[r2SCAN+rVV10] glassy SiO_x at x = 1.75 (Si₄₀O₇₀ structural model), reaction Si-O + NH3 → Si-NH2 + H-O of one molecule with one Si-O bond, for one representative 1.61 Å Si–O bond, attacked Si coordinated by 4 O, leaving O by 2 Si, Si–O–Si angle 142° (remark: not checked against measurements; the glass is a bond-switching model; other bonds change too): relative energy ΔE of the reactant complex (free gas + empty glass = 0) = -0.53 eV
[DD-r2SCAN] monoclinic zirconia (P2₁/c), carbon substituting for oxygen paired with fluorine substituting for oxygen (CO–FO), lowest-energy configuration for each charge state (remark: not checked against measurements): V_rel (q = -1, E_F = VBM) = 9.0 Å^3, defect relaxation volume in charge state -1 at E_F = E_CBM = 8.7 Å^3, dE_f/dε_∥ ((001) biaxial strain, tension positive, charge state -1, E_F = E_VBM) = -126 meV/%, dE_f/dε (uniaxial stress ∥ [100], tensile ε > 0, q = -1, E_F = E_VBM) = -110 meV/%
[DFT-HSE06] B4C (Cm), Sn on C's site, on the 2a site with 6 B neighbours at a mean 1.74 Å (remark: a charge may not be stable): maximum stable charge state = 1 e, lowest stable charge state q = -2 e
[DFT (LDA)] polar orthorhombic (Pca21) Hf0.5Zr0.5O2 with Ti on 6.25% of the cation sites, (111) film at +3% biaxial strain, one quasi-random Hf15Zr15Ti2O64 cell, single domain, axis 1 the long one and 3 along the polarization as counted from fluorite (remark: not checked against measurements; linear only in small strains): piezoelectric stress coefficient e31 = -3.85 C/m², piezoelectric stress coefficient e32 = -2.93 C/m², piezoelectric stress coefficient e15 = -0.83 C/m², piezoelectric stress coefficient e24 = 0.78 C/m²
[a mean-field microkinetic model on RPBE//rev-vdW-DF2 (worse than guessing on published processes)] thermal-mode ALD of NbSi₂, step 1 NbI₅, step 2 SiH₄, on the Si-terminated NbSi₂(101̄2) growth surface, doses: 10 Pa for 2 s then 100 Pa for 10 s, with 5 s purges (remark: this model missed its lab check; saturation is unsure, as dense layers rebuild the surface; etching; that may be false, as this functional puts deposition too far uphill; the amount may depend on the film's assumed reach): net GPC (Nb, 100 °C) = -2.7 atoms/nm², net GPC (Si, 100 °C) = -5.5 atoms/nm², net GPC (Nb, 200 °C) = -5.0 atoms/nm², net GPC (Si, 200 °C) = -10 atoms/nm², net GPC (Nb, 300 °C) = -5.0 atoms/nm², net GPC (Si, 300 °C) = -10 atoms/nm²
[HSE06 on r2SCAN geometries] InGaZnO4 (R3m) with Sb on 11.1% of the Zn sites (1.4×10²¹ cm⁻³), crystal with Ga and Zn in separate layers, periodic array of neutral dopants, at the undoped r2SCAN lattice, no spin-orbit coupling (remark: not checked against measurements): root-mean-square matrix element for electron scattering by dopants, multiplied by the cell volume, at wavevector transfer 0.73 Å⁻¹ and 1.51 eV from the band edge = 160 eV Å³
[transition-state theory on optB88-vdW//r2SCAN+rVV10] bare (110) face of molybdenum, reaction Mo(NMe2)4 → C8H23MoN4* + H* (by C-H scission; Mo(NMe2)4 = tetrakis(dimethylamido)molybdenum), supercell area 1.12 nm², p_gas = 10 Pa (remark: r2SCAN+rVV10 missed its lab check on sticking probabilities; other bonds change too; the adsorbed molecule has a nearly broken bond; with estimated vibrations): activation energy of the reaction from the adsorbed state, from the local Arrhenius slope at 250 °C = 0.40 eV, log10 of the surface reaction rate constant relative to the adsorbed state, k in s⁻¹, T = 250 °C = 9.2
[HSEsol] zircon (ZrSiO₄), yttrium substituting for zirconium (YZr), lowest-energy configuration for each charge state (remark: not checked against measurements): (+1/0) thermodynamic transition level above the valence band edge = 0.04 eV, dε(+1/0)/dP, referenced to the VBM = -4 meV/GPa, ∂(E_CBM − ε(+1/0))/∂P = 29 meV/GPa
[HSE06 ΔSCF on r2SCAN+rVV10 geometries] (010)-oriented β-Ga₂O₃ with a hydroxylated surface (terminal OH: 5.8 × 10¹⁴ cm⁻², bridging OH: 5.8 × 10¹⁴ cm⁻²), surface O atom (bonded to Ga, and to Si of the adsorbate; accepting 2 H bonds from O; 0.5 Å below the adsorbate-free surface's top heavy atom) beside the adsorbed product of the step O-H* + SiMe3(NMe2) → O-SiMe3* + HNMe2, at a coverage of 0.73/nm² (remark: its lab check passed, but had no case like this; the product may have lower forms): E_B(O 1s) (adsorbate-free surface E_vac = 0, calibrated to one experimental line) = 535.68 eV, ΔE_B(O 1s) relative to the substrate line = -0.08 eV
[LAK on r2SCAN geometries] a-InGaO (In:Ga = 3:1), O atom (bonded to 1 In and 2 Ga; 3.43 Å from the defect) at interstitial H (charge +1; as a hydroxyl; nearest metals In at 2.4 Å, Ga at 2.7 Å, In at 2.7 Å, In at 2.8 Å and In at 2.9 Å) (remark: such values missed their lab check; a learned potential made the glass): ¹⁷O quadrupole coupling C_Q (eQV_zz/h) = 2.96 MHz
[RPBE on r2SCAN geometries] CoSi₂ (cobalt disilicide) (Fm3̄m), copper substituting for cobalt (CuCo), Δμ_i ≤ 0 and vacancy E_f ≥ 0 as the only bounds on the rich limits, no limits from other compounds (remark: not checked against measurements): defect formation energy of dissolved Cu, Co-rich chemical potentials, bulk Cu reference = 1.27 eV, defect formation energy of dissolved Cu, Si-rich chemical potentials, bulk Cu reference = 0.03 eV
[LAK + Boltzmann transport with a constant mean free path] Re2C (P63/mmc), r2SCAN structure (remark: not checked against measurements): three-axis-averaged transverse orbital Δρ/ρ(0) at Bℓ = 100 T nm (ℓ the mean free path) = 0.12 %, three-axis-averaged transverse orbital Δρ/ρ(0) at Bℓ = 1000 T nm (ℓ the mean free path) = 7.8 %, orbital Δρ/ρ (B ∥ I, three-axis average, Bℓ = 100 T nm) = 0.038 %, orbital Δρ/ρ (B ∥ I, three-axis average, Bℓ = 1000 T nm) = 2.5 %
[rev-vdW-DF2] Cu6 on S-deficient monolayer MoS₂ (freestanding, one S vacancy per 16 top S sites), unreacted with the surface (remark: the same calculation in r2SCAN+rVV10 missed its lab check; the flat form isn't level): energy of the heaped or upright form less the flat-lying form = -1.11 eV
[r2SCAN-D4//PBE0-D3(BJ)] gas-phase reaction C6H6 → cyclo[CCHCHCHCHCH] + H: ΔH_r(T = 298 K) = 448.1 kJ/mol
[LAK with a full core hole on r2SCAN geometries] amorphous InGaZnO4 of low density (5.24 g/cm³), O atom (neighbours Ga at 1.79 Å (which has 4 O), Ga at 1.87 Å (5 O), Zn at 1.91 Å (4 O)), defect-free, quenched sample 3, 1 eV broadening, energy scale calibrated to ZnO's measured peak (remark: such values missed their lab check; a learned potential made the glass): oxygen K-edge photoabsorption onset (defined by σ reaching 0.25 Mb) = 532.80 eV, O K-edge XAS intensity-weighted average energy (IWAE, 528–548 eV) = 538.92 eV, oxygen K-edge absorption peak energy (1st of 3 peaks) = 535.4 eV, energy position of oxygen K-edge XANES peak 2 of 3 = 537.8 eV, position of the 3rd of 3 oxygen K-edge X-ray absorption peaks = 542.7 eV
[ωB97X-D3(BJ)] abstraction HfCl₄(g) + SiCl₃(g) → HfCl₃(g) + SiCl₄(g): partial atomic charge (Hirshfeld) on Hf in product 1 = 0.57 e, r(Si–Cl) for the bond formed in the second product = 2.02 Å, Mayer bond order between the newly bonded Si and Cl atoms in the second product = 1.25, Hirshfeld charge of the silicon atom in the second product = 0.34 e
[RPBE on r2SCAN+rVV10 geometries] Li adatom on free-standing single-layer 1H-MoS₂ under 2% biaxial tensile strain, with one S vacancy in the top face and one in the bottom face as close as possible (remark: not checked against measurements; the path crosses beside the opening): barrier to cross the sheet from its landing position = 4.11 eV
[r2SCAN + Kubo-Greenwood on PBEsol geometries] TiAl (P4/mmm), randomly placed Ti vacancies, 2.9 per 100 lattice sites, or 6% of the Ti sites, atoms at rest, averaged over directions (remark: not checked against measurements): ρ_res = 46.8 micro-ohm cm, concentration-normalised residual resistivity of the defects = 16 μΩ cm per % of sites
[HISS + transition-state theory with r2SCAN prefactors] an O vacancy in amorphous In-Zn oxide (In:Zn = 1:5), mean over sites (remark: a learned potential made the glass; not checked against measurements; only 5 of 24 sites gave a value; in r2SCAN it would probably ionise first at most sites; a larger cell would probably lower r2SCAN's barrier at most sites): lg(k/s⁻¹) of lowest-barrier vacancy hopping at 100 °C in charge state 0 = -5.6, lg(k/s⁻¹) of lowest-barrier vacancy hopping at 250 °C in charge state 0 = -0.1, lg(k/s⁻¹) of lowest-barrier vacancy hopping at 400 °C in charge state 0 = 3.0
[DFT-HSE06] sapphire (alumina), bromine substituting for oxygen (BrO), lowest-energy configuration for each charge state (remark: not checked against measurements): V_rel (q = +1, E_F = VBM) = 16.3 Å^3, defect relaxation volume in charge state +1 at E_F = E_CBM = 24.5 Å^3, dE_f/dε_∥ ((001) biaxial strain, tension positive, charge state +1, E_F = E_VBM) = -316 meV/%, rate of change of the formation energy with uniaxial-stress tensile strain along [100], q = +1, Fermi energy at the valence band edge, lowest value over orientations = -132 meV/%, upper limit over orientations of the formation energy vs. tensile strain slope, uniaxial stress along [100], charge +1, Fermi energy at the valence band edge = -100 meV/%
[DD-r2SCAN] wurtzite GaN (P63mc), P on N's site next to interstitial H, in its lowest form at each charge (remark: not checked against measurements): V_rel (q = +1, E_F = VBM) = 20.2 Å^3, defect relaxation volume in charge state +1 at E_F = E_CBM = 26.2 Å^3, dE_f/dε_∥ ((001) biaxial strain, tension positive, charge state +1, E_F = E_VBM) = -389 meV/%, rate of change of the formation energy with uniaxial-stress tensile strain along [100], q = +1, Fermi energy at the valence band edge, lowest value over orientations = -134 meV/%, upper limit over orientations of the formation energy vs. tensile strain slope, uniaxial stress along [100], charge +1, Fermi energy at the valence band edge = -130 meV/%
[r2SCAN+rVV10] one Pt atom on free-standing graphene with a divacancy whose 4 rim atoms are replaced by N and O in turn, at its deepest site: distance from the sheet's mid-plane = 0.00 Å, Bader partial charge of platinum = 0.92 e, Hirshfeld moment on Pt = 0.00 μ_B, total magnetization = 0 μ_B, distance of closest approach between Pt and N atoms = 1.95 Å, distance of closest approach between Pt and O atoms = 1.97 Å
[transition-state theory on r2SCAN+rVV10] bare (0001) face of ruthenium, reaction Hf(OtBu)4 → Hf(OtBu)3* + OtBu* (Hf(OtBu)4 = tetrakis(tert-butoxo)hafnium) at a full inhibitor layer of (dimethylamino)trimethylsilane (bound by SiMe3(NMe2) → SiC5H14N* + ½ H2; 1.9 per nm²), supercell area 1.57 nm², p_gas = 10 Pa (remark: not checked against measurements; from a constrained structure, not a true saddle; the inhibitors move aside, over an unknown barrier; with estimated vibrations): log10(A / s⁻¹) for the reaction from the adsorbed state at 250 °C = 11.8, log10 of the surface reaction rate constant relative to the adsorbed state, k in s⁻¹, T = 250 °C = -15.3
[dielectric-dependent range-separated hybrid r2SCAN] an adatom of In on free-standing monolayer h-BN (remark: the conduction band edge is a weakly bound state; such values missed their lab check): (+1/0) thermodynamic transition level below the conduction band edge = 4.14 eV